Simulation summary

PBEsol predicts that ORbSeY in Pmm2, no. 25 (on the lattice of RbLaOSe) has a bulk modulus of 23 GPa. LDA predicts that silver(I) selenide in Cmcm, no. 63 (started as Pnma) has a bulk modulus of 36 GPa. r²SCAN predicts that La3Pb in Pm-3m has a bulk modulus of 42 GPa. MACE-MPA-0 (machine-learned potential) gives K2TiO3 in Immm a bulk modulus of 74 GPa.